Calculated properties

DFT-HSE06 gives In2HfBr2I4 (space group C2/m, monoclinic) a heat of formation of -1.03 eV per atom.

DFT-r2SCAN predicts that CoMnF6 (space group R-3, rhombohedral) has a heat of formation of -2.55 eV per atom.

DFT-PBEsol gives Co2Cu7 (space group P-31m) a heat of formation of 0.08 eV per atom.

DFT-r2SCAN gives Mg4Bi2O (space group I4/mmm, tetragonal) a heat of formation of -0.98 eV per atom.